Calculated properties

MgSbS2I (C2/m)
functional: r2SCAN+SOC
mean atomic volume: 25.9 Å3/atom

In4PNSb2 (Amm2)
functional: DFT (PBEsol)
B_0: 57 GPa

delafossite PdCoO₂, under uniaxial strain of +1.5% in the [11̄00] direction
functional: HSE06 hybrid DFT
frequency of the lowest Γ-point optical mode (negative values denote imaginary frequencies): 171.4 cm-1

Cs₅AuO₂Te (P4/mmm, #123)
functional: DFT (PBEsol)
formation energy: -1.07 eV/atom